1. Ga4B2PSb5 (P3m1, No. 156): r2SCAN0 (remark: doubtful) calculated Eg^dir 1.035 eV